Computed values

SG4 predicts that rhombohedral Ni2AuSn4(10-11) surface (space group No. 166) (7.2 Å film) (remark: doubtful: it includes the strain energy of another functional's geometry) has an E_surf of 0.93 J/m².
HSE gives cubic Mn2FeAs(110) surface (space group No. 216) (6.0 Å film) an electronic density of states near the Fermi level (within about 0.2 eV) of 0.253 states/eV per atom, a spin polarization P close to the Fermi level of 12.20 % and a largest on-site spin moment of 3.935 μB.